DFT results

C16H10CuF6N2O2 (space group P-1, No. 2) by r²SCAN+rVV10 → magnetisation 0.032 T
PaPu6O12 (space group R-3, No. 148) by r²SCAN+U → magnetisation 1.15 T, spin polarisation at Fermi level 100 %
VFePt6 (space group P4/mmm) by DFT (r2SCAN) → magnetisation 0.61 T, spin polarisation at Fermi level 3 %
Y3Co4Ni2 (space group P-6m2, No. 187) by DFT (r2SCAN) → magnetisation 0.12 T, spin polarisation at Fermi level 52 %
AmSF (space group P4/nmm, No. 129) by DFT (r2SCAN) → magnetisation 1.32 T, spin polarisation at Fermi level 100 %
Fe4Ni15Rh (space group P4/mmm) by DFT (r2SCAN) → magnetisation 1.30 T, spin polarisation at Fermi level -61 %
Ni3RhPt2 (space group P4/mmm, No. 123) by DFT (r2SCAN) → magnetisation 0.67 T, spin polarisation at Fermi level -59 %
La2NiRh4Sb3 (space group P-4m2) by DFT (r2SCAN) → magnetisation 0.046 T, spin polarisation at Fermi level -38 %
Zr5Hg3 (space group P4/mmm, No. 123) by DFT (r2SCAN) → magnetisation 0.025 T, spin polarisation at Fermi level 1 %
Sc3Hf2 (space group C2/c, No. 15) by DFT (r2SCAN) → magnetisation 0.054 T, spin polarisation at Fermi level -18 %
Sc6Mg3O (space group R-3m, No. 166) by DFT (r2SCAN) → magnetisation 0.24 T, spin polarisation at Fermi level -14 %
CrMnIr6 (space group P-6m2, No. 187) by DFT (r2SCAN) → magnetisation 0.075 T, spin polarisation at Fermi level 24 %
LaCo9Ga4 (space group I4/mcm, No. 140) by DFT (r2SCAN) → magnetisation 0.84 T, spin polarisation at Fermi level -42 %
MnAu8Zn2 (space group C2/m, No. 12) by DFT (r2SCAN) → magnetisation 0.29 T, spin polarisation at Fermi level 4 %
Nb4Ru5Al (space group P4/mmm) by DFT (r2SCAN) → magnetisation 0.078 T, spin polarisation at Fermi level 1 %
CsNpGeI6 (space group C2) by r²SCAN+rVV10 → magnetisation 0.11 T
Hg3ReF6 (space group C2/m) by r²SCAN+rVV10 → magnetisation 0.14 T, spin polarisation at Fermi level 62 %
Sr7Ca (space group P-6m2, No. 187) by DFT (r2SCAN) → magnetisation 0.002 T
La2NiRh4Sn3 (space group P-4m2, No. 115) by DFT (r2SCAN) → magnetisation 0.036 T, spin polarisation at Fermi level -17 %
Y7Ni2Zn (space group P4/mbm, No. 127) by DFT (r2SCAN) → magnetisation 0.033 T, spin polarisation at Fermi level 10 %
LiTlMoCl6 (space group C2, No. 5) by r²SCAN+U+rVV10 → magnetisation 0.096 T
HfFe4Au (space group F-43m) by DFT (r2SCAN) → magnetisation 1.28 T, spin polarisation at Fermi level 9 %
K5Ti2F12 (space group P1) by r²SCAN+U → magnetisation 0.034 T
quadruple perovskite SrCu3Ru4O12 by DFT (r2SCAN) → magnetisation 0.28 T, spin polarisation at Fermi level -100 %
K2Hg2F7 (space group Cmmm, No. 65) by DFT (r2SCAN) → magnetisation 0.064 T, spin polarisation at Fermi level -100 %
YNiO3 (space group R-3c, No. 167) by r²SCAN+U → magnetisation 0.22 T, spin polarisation at Fermi level 100 %
Ba4ZnPu3O12 (space group P-1, No. 2) by r²SCAN+U → magnetisation 0.15 T
La12In3Al (space group P4/mmm) by DFT (r2SCAN) → magnetisation 0.061 T, spin polarisation at Fermi level 14 %
ScNiRhPd (space group Pmmm, No. 47) by DFT (r2SCAN) → magnetisation 0.22 T, spin polarisation at Fermi level -43 %
Co2PdPt4Cu (space group P4mm) by DFT (r2SCAN) → magnetisation 0.59 T, spin polarisation at Fermi level -49 %
CaMn5Cl12 (space group C2/m, No. 12) by r²SCAN+U+rVV10 → magnetisation 0.14 T
La3PdZn3 (space group Imm2) by DFT (r2SCAN) → magnetisation 0.013 T, spin polarisation at Fermi level 6 %